Computed values

compound & space group & system & theory & remark & result \\
\hline
cubic GaAs & - & Nb atom occupying a Ga lattice site, defect conc. 1E20/cm³, zero charge, 2 unpaired e⁻ & r2SCAN + T-matrix and Boltzmann transport & this method missed its lab check; leaves out scattering by the defect's spin or reorientation & lattice thermal conductivity κ$_L$ at 300 K for a boundary mean free path of 20 nm 6.26 W/mK; lattice thermal conductivity κ$_L$ at 300 K for a boundary mean free path of 100 nm 12.9 W/mK; lattice thermal conductivity κ$_L$ at 300 K for a boundary mean free path of 1000 nm 22.7 W/mK \\
a free-standing (0001) film of 3 cation layers cut from wurtzite (P63mc) GaN & - & 2×2 cell, with 3 × (F⁻ added on the positive face and H⁺ added on the negative face) per 35 Å² cell & r2SCAN+rVV10 & not checked against measurements & avg. F bond length (F CN = 2, positive polar face) 2.09 Å; average q$_{Bader}$ of F bound to 2 cations (P+ face) -0.77 e; avg. N bond length (N CN = 4, positive polar face) 1.95 Å; average q$_{Bader}$ of N bound to 4 cations (P+ face) -1.58 e \\
diamond (C) & - & substitutional Cl, charge +1, spin 1, about C2v symmetry, nucleus: C with 4 C at 1.52 to 1.54 Å, 3.65 Å from the atom with the most spin, mean of 4 alike & hybrid DFT (HSE06) & - & carbon-13 contact hyperfine coupling 7.39 MHz; dipolar ¹³C hyperfine coupling constant T (A∥ = a$_{iso}$ + 2T) 0.76 MHz; atomic spin population (Voronoi partitioning) 0.012 electrons; s-orbital spin population in the atom's PAW sphere 0.002 electrons; l = 1 component of the spin population in the atom's PAW sphere 0.006 electrons \\
Ga$_2$O$_3$ (amorphous) & - & Ga atom (bonded to 6 O at 1.91 to 2.10 Å), melt-quench model no. 1, without defects & DFT (r2SCAN) & such values missed their lab check; a learned potential made the glass & quadrupole interaction constant C_Q of the ⁷¹Ga nucleus 7.4 MHz; EFG tensor asymmetry 0.38 \\
FeBr(CO)$_4$ + Br⁺ dissociation channel of isolated FeBr$_2$(CO)$_4$⁺ & - & - & ωB97M-V//ωB97X-D3(BJ) & not checked against measurements; the double hybrid and the other functionals disagree & D(0 K) 5.22 eV \\
Ta3Al2C & P4132 & r2SCAN structure & PBEsol + Boltzmann transport with a constant mean free path & the same calculation in r2SCAN missed its lab check & ordinary R$_H$ at 295 K (low-field limit, negative if electron-like) -14.8 ×10⁻¹⁰ m³/C \\
unimolecular decomposition of Si$_3$Cl$_8$(g) to SiCl$_3$SiCl$_2$SiCl$_2$(g) and Cl(g) & - & parent molecule: octachlorotrisilane & r2SCAN-D4//ωB97X-D3(BJ) & not checked against measurements & BDE(0 K) 4.44 eV \\
alpha-Al$_2$O$_3$ & - & Pt atom occupying an Al lattice site & DD-RSH-CAM & spin-orbit coupling matters here, and is left out; less sure for a partly filled d or f shell; the host's gap may be too wide & charge-state transition level (1+/0) referenced to the VBM 5.06 eV; charge-state transition level (1+/0) under the CBM 4.92 eV; charge-state transition level (0/1-) referenced to the VBM 5.67 eV; charge-state transition level (0/1-) under the CBM 4.31 eV \\